First-principles data

Crystal & Symmetry & Theory & Volume [Å³ per atom] \\
\hline
Lu3S4Zr & #221 & GGA-PBE & 19 \\
HfSe8Zr3 & #12 & r²SCAN & 26 \\